Simulation summary

Zr₁₂Ge₅C₈ (0001) (P6̄2m)
functional: DFT (r2SCAN)
surface formation energy: 1.43 J m-2

Pd5Pb3 (Pmma), (011) surface
functional: DFT (r2SCAN)
surface formation energy: 0.82 J m-2

Mo3Ge2Si4 (Fmmm), (001) surface
functional: DFT (r2SCAN)
surface formation energy: 2.02 J m-2

Nb₁₂InSnSi₄C₆ (213̄0) (P6̄)
functional: DFT (r2SCAN)
surface formation energy: 2.08 J m-2

Al₂₃VTe₁₂S₂₄ (001) (P1)
functional: DFT (r2SCAN)
remark: perhaps lowered by a distortion
surface formation energy: 0.60 J m-2

lead cadmium bromide PbCdBr₄ (P2/c), (021) slab
functional: r2SCAN+rVV10
surface formation energy: 0.24 J m-2

Ba2Sr2Ta3NbO14 (Cm), (010) surface
functional: DFT (r2SCAN)
surface formation energy: 0.97 J m-2

CsHf₂Ge₂S₂ (001) (I4/mmm)
functional: r2SCAN+rVV10
surface formation energy: 0.20 J m-2

MgZr₃C₂N₂ (001) (I4/mmm)
functional: DFT (r2SCAN)
surface formation energy: 1.41 J m-2

CaO (P63/mmc), (20-23) surface
functional: DFT (r2SCAN)
surface formation energy: 1.17 J m-2
experiment: CaO (Fm-3m): mean surface energy = 1.3 J/m²

AcAl₂ intermetallic (P6/mmm), (0001) slab
functional: DFT (r2SCAN)
surface formation energy: 1.20 J m-2

hafnium indium antimonide Hf₅InSb₃ (P6₃/mcm), (112̄0) slab
functional: DFT (r2SCAN)
surface formation energy: 1.13 J m-2

Cd₉In₁₄GeS₃₂ (011̄5) (R3m)
functional: DFT (r2SCAN)
surface formation energy: 0.48 J m-2

radium lanthanum oxide RaLa₂O₄ (Pnma), (101) slab
functional: DFT (r2SCAN)
surface formation energy: 0.86 J m-2

strontium nickel oxide SrNi₄O₈ (R3̄m), (011̄2) slab
functional: r2SCAN+U+rVV10
surface formation energy: 0.97 J m-2

SnGe₁₉Si₁₂ (110) (I4̄3m)
functional: DFT (r2SCAN)
remark: may be polar
surface formation energy: 1.33 J m-2